First-principles data

| Formula | System | Method | Remark | Result |
|---|---|---|---|---|
| bare Cu(111) | reaction Si(OH)(OtBu)3 → C12H27O4Si* + H* (by C-H scission; Si(OH)(OtBu)3 = tris(tert-butoxy)(hydroxy)silane), 1.48 nm² cell, gas at 10 Pa | transition-state theory on optB88-vdW//r²SCAN+rVV10 | r2SCAN+rVV10 missed its lab check on sticking probabilities; assumes that the H is carried off; with estimated vibrations | log10 of the net rate per site in s⁻¹ at 150 °C, for this reaction in the absence of competing ones -5.2; log10 of the net rate per site in s⁻¹ at 250 °C, for this reaction in the absence of competing ones -4.4; log10 of the net rate per site in s⁻¹ at 350 °C, for this reaction in the absence of competing ones -3.9; log10 of the net rate per site in s⁻¹ at 450 °C, for this reaction in the absence of competing ones -3.6 |
| amorphous MoO3 with an OH density of 4.1 nm⁻², as a model of native Mo oxide | reaction Ru(tmm)(CO)3 → Ru(tmm)(CO)2* + CO (Ru(tmm)(CO)3 = tricarbonyl(trimethylenemethane)ruthenium) at a full inhibitor layer of (dimethylamino)trimethylsilane (bound by SiMe3(NMe2) + H* → SiC3H9* + C2H7N; 2.7 per nm²), less one molecule per cell,, surface cell area 1.46 nm², p = 10 Pa | transition-state theory on r²SCAN+rVV10 | not checked against measurements; a structure isn't fully relaxed; from a constrained structure, not a true saddle; one patch of a glass that a learned potential made; with estimated vibrations | log10 of the net rate per site in s⁻¹ at 250 °C, for this reaction in the absence of competing ones -10.4; log10 of the net rate per site in s⁻¹ at 350 °C, for this reaction in the absence of competing ones -8.6 |
| clean (0001) facet of Ru | reaction Ru(tmm)(CO)3 → Ru(tmm)(CO)2* + CO* (Ru(tmm)(CO)3 = tricarbonyl(trimethylenemethane)ruthenium) at a full inhibitor layer of 1-octanethiol (bound by OctSH → C8H17S* + ½ H2; 5.7 per nm²), less one molecule per cell,, surface cell area 1.57 nm², p = 10 Pa | transition-state theory on r²SCAN+rVV10 | not checked against measurements; from a constrained structure, not a true saddle; the inhibitors move aside, over an unknown barrier; the reference layer relaxed to a lower form; the top may be a constrained point on the way into the layer; with estimated vibrations | log10 of the net rate per site in s⁻¹ at 150 °C, for this reaction in the absence of competing ones -11.8; log10 of the net rate per site in s⁻¹ at 250 °C, for this reaction in the absence of competing ones -9.9; log10 of the net rate per site in s⁻¹ at 350 °C, for this reaction in the absence of competing ones -8.5 |
| clean TiN(100) | reaction Mo(CO)6 → Mo(CO)5* + CO* at a full inhibitor layer of methanethiol (bound by MeSH → CH3S* + ½ H2; 6.2 per nm²), less one molecule per cell,, surface cell area 1.78 nm², p = 10 Pa | transition-state theory on r²SCAN+rVV10 | not checked against measurements; the product can fall back, so it assumes a further step that takes 1 s; with estimated vibrations | log10 of the net rate per site in s⁻¹ at 150 °C, for this reaction in the absence of competing ones -18.2; log10 of the net rate per site in s⁻¹ at 250 °C, for this reaction in the absence of competing ones -17.8; log10 of the net rate per site in s⁻¹ at 350 °C, for this reaction in the absence of competing ones -17.4 |